Computed values

The recoil ejection of Hf from the surface of aminated monoclinic HfO2(001), with 3.8 bridging NH2 and 3.8 bridging OH per nm² (kick along the outward normal to the Hf atom, which has 5 Hf-O and 1 Hf-N bonds to the surface and lies 2.15 Å below the highest atom, 1.06 nm² cell at 0 K, one trajectory after a recoil of 12.29 eV) was studied in r²SCAN molecular dynamics (remark: may be off, as the trajectory didn't conserve energy well), where its angle of its flight from the normal (as the HfO(NH2)(OH) comes clear) equals 31 degrees, its kinetic energy of its lateral motion (as the HfO(NH2)(OH) comes clear) equals 0.19 eV, its kinetic energy of its rotation and vibration (as the HfO(NH2)(OH) comes clear) equals 0.59 eV, its kinetic energy of the slab (as the HfO(NH2)(OH) comes clear) equals 2.03 eV and its largest displacement in the slab (as the HfO(NH2)(OH) comes clear) equals 1.47 Å. Within r²SCAN molecular dynamics, the recoil ejection of Zr from the surface of bare monoclinic ZrO2(-111) (kick along the outward normal to the Zr atom, which has 6 Zr-O bonds to the surface and lies 0.90 Å below the highest atom, 1.33 nm² cell at 0 K, one trajectory after a recoil of 18.23 eV) is found to have an angle of its flight from the normal (as the ZrO2 comes clear) of 33 degrees, a kinetic energy of its lateral motion (as the ZrO2 comes clear) of 0.33 eV, a kinetic energy of its rotation and vibration (as the ZrO2 comes clear) of 1.29 eV, a kinetic energy of the slab (as the ZrO2 comes clear) of 2.48 eV and a largest displacement in the slab (as the ZrO2 comes clear) of 0.86 Å. Within r²SCAN molecular dynamics, the recoil ejection of In from the surface of a-InGaZnO₄ with each replaced O exchanged for 2 F, 7.7 per nm², starting from the bare surface (outward normal kick of 8.822 eV, In site with 2 In-O and 4 In-F bonds to the surface, 1.78 Å down from the uppermost atom, 1.16 nm² surface cell at 0 K, one trajectory) (remark: may be off, as the trajectory didn't conserve energy well; a learned potential made the glass) is found to have an angle of its flight from the normal (as the InF3 comes clear) of 18 degrees, a kinetic energy of its lateral motion (as the InF3 comes clear) of 0.05 eV, a kinetic energy of its rotation and vibration (as the InF3 comes clear) of 0.83 eV, a kinetic energy of the slab (as the InF3 comes clear) of 1.05 eV and a largest displacement in the slab (as the InF3 comes clear) of 0.98 Å.